DFT results

Formula  Symmetry  Method  Conduction-band effective mass [m0]
yttrium gallium indium nitride (Y₃Ga₂InN₆)  Cm  TPSS  0.20
Ca4F6BrCl  Pm  PBEsol  0.56